Simulation summary

We ran rev-vdW-DF2 on CHCHCHCHCCHC on Rh(111) and found that its shortest interfacial C–Rh bond, adsorbate C to surface Rh is 1.96 angstrom and its longest C-C bond length in the adsorbate is 1.46 angstrom. We ran HSE06 on the (Vac_P–Vac_In) defect complex in InP (charge +1, spin 1/2, about Cs symmetry, nucleus: In with 4 P at 2.52 to 2.62 Å, 6.36 Å from the atom with the most spin, mean of 2 alike) (remark: the isotropic part lacks core polarization) and found that its isotropic hyperfine coupling constant a_iso for ¹¹⁵In is 35.1 MHz and its ¹¹⁵In dipolar hyperfine coupling T (A∥ = A_iso + 2T) is 3.98 MHz. When Ta on Cd's site in wurtzite CdSe [P63mc] is calculated with HSE06, the photoluminescence linewidth at 300 K for recombination of a conduction-band electron with the defect in charge state +3 is 0.31 eV. We ran rev-vdW-DF2 on bond scission in CH2CHC* yielding CHCHC* + H* on Si-terminated TiSi(210) (axes chosen so that b < c < a) (remark: not checked against measurements) and found that its ΔE_rxn (species adsorbed separately) is 0.09 eV. When the NbSi2(11-21) surface [P6422] (outer planes as cut: NbSi/Si/NbSi2/NbSi at depths of 0.0/0.1/0.4/0.8 Å) is calculated with optB88-vdW//rev-vdW-DF2 (remark: not checked against measurements), the surface energy per unit area is 1.99 J m⁻². When the surface reaction C2H5(ads) + O(ads) → C2H4(ads) + OH(ads) on Co(0001) is calculated with optB88-vdW//rev-vdW-DF2 (remark: the same calculation in rev-vdW-DF2 missed its lab check), the activation barrier from reactants adsorbed at infinite separation is 1.00 eV. We ran HSE06+rVV10 on r²SCAN+rVV10 geometries on Mo (single atom) / free-standing pristine 1L 1H-MoS2 (remark: the same calculation in r2SCAN+rVV10 missed its lab check; a lower state that displaces an atom of the sheet isn't counted) and found that its maximum binding energy over all sites, relative to the free atom (positive = bound) is 1.67 eV. When the reaction Ni(acac)2* → Ni(acac)* + acac* on Ni/Si-terminated NiSi(111) precovered with 1.3 acac per nm² (1.54 nm² cell, acac: acetylacetonate) is calculated with rev-vdW-DF2 (remark: the saddle has no imaginary mode on a rigid slab; DFT didn't follow the whole path), the nickel-oxygen distance in the activated complex (bond being broken) is 2.73 angstrom, the net QTAIM charge on the adsorbate in the transition state is -2.76 e and the ZPE difference between transition state and initial state is 0.01 eV. We ran a collision-limit estimate on PBE0-D3(BJ) with Lindemann falloff on the gas-phase reaction cyclo[CH2CH2CH2CH2CH2CH2CH2CH2] → cyclo[CH2CH2CH2CH2CH2CH2CH2CH] + H (remark: not checked against measurements) and found that its lg(k_upper / s⁻¹) at 300 °C, 100 Pa of N2 is -16.6. When a Mg atom (bonded to 4 C, and to 2 N and Al of the surface) of intact adsorbed MgCp2 on bare AlN(10-10) (coverage 1.08 per nm²) is calculated with r²SCAN+rVV10 (remark: partly dissociated, with a bond stretched by over 18%), the d_min(Mg–C) is 2.37 angstrom, the largest bond length d(Mg–C) is 2.56 angstrom, the Mg–N bond length to the surface is 2.12 angstrom, the Mg–Al bond length to the surface is 2.62 angstrom and the vertical position with respect to the top non-H surface atom prior to adsorption is 1.6 angstrom. We ran r²SCAN + Boltzmann transport on CsCl-structured IrAl(110) with a thin TiN capping layer made by melt-quenching (layer of 43 atoms per nm², mean of 2 samples, 101 Å² surface cell) (remark: this method missed its lab check on pure metals; a learned potential made the layer; so thin a layer can crystallize, which makes the result depend on the cell; a wider cell would probably scatter more) and found that its 1 - p (0 for a specular surface) is 0.403, its (ρ_film − ρ0)·t/2 for a thick film with two identical surfaces, averaged over current directions is 17.51 μΩ cm nm, its thickness-normalized surface resistivity contribution, Δρ·t per surface, thick film, [001] current direction is 7.80 μΩ cm nm and its thickness-normalized surface resistivity contribution, Δρ·t per surface, thick film, [1-10] current direction is 26.91 μΩ cm nm. We ran r²SCAN on a Cr_La center in hexagonal La2O3 [P-3m1] (in its lowest form at each charge) (remark: the supercell may bias an open shell's anisotropy; not checked against measurements) and found that its lowest principal elastic dipole moment at charge -1 and EF = Ev (positive sign: defect expands the lattice) is -7.1 eV, its median eigenvalue of Pij for q = -1 and EF = Ev (positive = lattice expansion) is 1.7 eV and its P_max(q = -1, EF = E_VBM), largest eigenvalue of the elastic dipole tensor (positive = expansion) is 2.5 eV. When acid hydrolysis of the Si–N bond in the silicon nitride cluster model Si(NH2)2F-NH2 by H3O⁺ in aqueous solution (3 further explicit waters, etchant at 1 mol/L, associative path) is calculated with ωB97M-V/SMD//B3LYP-D4 (remark: this method missed its lab check), the ΔG for forming the fifth intermediate, an adduct, from the separate reactants at 25 °C is -49.4 kJ/mol, the free energy at 25 °C of the 5th transition state, with 3 H transfers, taking the separated reactants as zero is -37.2 kJ/mol, the relative Gibbs energy of adduct IM6 at 25 °C (separated reactants = 0) is -124.0 kJ/mol, the ΔG(isolated reactants → TS6) at 25 °C with the Si-N bond breaking in TS6 is -87.6 kJ/mol and the ΔG(separated reactants → product complex) at 25 °C is -123.0 kJ/mol. When the etch step *Sn + *OH + HCl(g) → *Sn-Cl + H2O(g) (HCl turning OH into H2O) on hydroxylated rutile SnO2(110), with 4.7 terminal OH and 4.7 bridging OH per nm² (1.29 nm² cell) is calculated with RPBE//r²SCAN+rVV10 (remark: not checked against measurements; sensitive to the slab's thickness), the energy of the separated products relative to the separated reactants is -0.30 eV and the lowest reaction energy found among the sites, separated reactants to separated products is -0.30 eV. When the reaction O-Hf(C5H5)(NMe2)2* + O3 → O-Hf(NMe2)2(C5H5O3)* (oxidant's insertion; following O-H* + HfCp(NMe2)3 → O-Hf(C5H5)(NMe2)2* + HNMe2; the grafted Hf is bonded to two O of the surface) on hydroxylated monoclinic HfO2(-111), with 2.3 terminal OH and 2.3 bridging OH per nm² (1.31 nm² cell) is calculated with RPBE//r²SCAN+rVV10 (remark: not checked against measurements), the E_ads of the unreacted molecule (negative = bound) is -0.01 eV and the E(product) − E(separated reactants) is -0.38 eV. When an O atom (neighbours Zn at 1.92 Å (which has 4 O), In at 2.09 Å (4 O), In at 2.45 Å (6 O), In at 2.48 Å (5 O); 2.73 Å from the defect) at an O vacancy (charge +2; the missing O was bonded to 2 In and 1 Zn; nearest metals In at 2.2 Å, Zn at 2.3 Å, In at 2.4 Å, Ga at 3.2 Å and In at 3.5 Å) in low-density amorphous structure of InGaZnO4 at 4.75 grams per cubic centimetre is calculated with r²SCAN with half a core hole (remark: such values missed their lab check; a learned potential made the glass; includes a lasting rearrangement of the glass), the O K-edge XAS onset shift vs. the same atom in the defect-free structure is -1.02 eV and the O K-edge NEXAFS centroid shift referenced to the same atom without the defect is -0.08 eV.